Simulation summary

| formula | space group | method | result |
|---|---|---|---|
| NaPdF₃ | P2₁/m, no. 11 | r2SCAN shifted to the HSE06 gap | refractive index (589 nm, 7° from c) 1.70; refractive index n for 589 nm light polarised nearly normal to the b–c plane 1.77; refractive index along the b axis at 589 nm 1.89 |
| Rb₂OsBrCl₆ | P1̄, no. 2 | r2SCAN+rVV10 | calculated smallest direct band-gap energy Eg,dir 0.47 eV; calculated band gap including spin-orbit coupling 0.34 eV |
| Pd₂CrO₆ | P1̄, no. 2 | r2SCAN+rVV10 | elastic stiffness C45 1.8 GPa; elastic stiffness C46 1.6 GPa; elastic stiffness C56 48.4 GPa |
| CaPt2O6 | P-31m | r²SCAN | CIE 1976 lightness 49; a* -7; b* value -1; chroma C* 8 |
| Mg5Pd10Si16 | F-43m | r²SCAN | palladium 4d density of states at the Fermi energy per eV per palladium atom 0.13; silicon 3p density of states at the Fermi energy per eV per silicon atom 0.17 |
| YMg₂Ga₄ | C2/c, no. 15 | r²SCAN | ħω_p 3.92 eV; r.m.s. Fermi speed 5.39 ×10⁵ m/s; λ × ρ0 19.4 ×10⁻¹⁶ Ω m²; plasma frequency along the direction where it is lowest 2.73 eV; ωp,max 4.97 eV; best-axis ρλ 13.1 ×10⁻¹⁶ Ω m² |
| ordered In₀.₇₅Al₀.₂₅Te | Pmn2₁, no. 31 | r2SCAN+rVV10 | ħω_p 2.34 eV; r.m.s. Fermi speed 5.19 ×10⁵ m/s; λ × ρ0 53.2 ×10⁻¹⁶ Ω m²; plasma frequency along the direction where it is lowest 1.59 eV; ωp,max 3.36 eV; best-axis ρλ 34.8 ×10⁻¹⁶ Ω m² |
| Ca₄Mg₃Cu | P4/mmm, no. 123 | r²SCAN | interband imaginary permittivity ε″ at 3 eV 5.2; interband imaginary permittivity ε″ at 5 eV 2.7 |
| Mg₈IrAg₂ | C2/m, no. 12 | r²SCAN | ΔEf -0.18 eV atom⁻¹ |
| Sr₃Ni₇N₄ | Immm, no. 71 | r²SCAN | net magnetic moment μ 0.00 μB per atom |
| Y(CN₂)F | P2₁/m, no. 11 | r²SCAN | atomic volume 12.2 Å^3/atom |
| CrIr₂ | Pnma, no. 62 | r²SCAN | ΔEf -0.18 eV atom⁻¹ |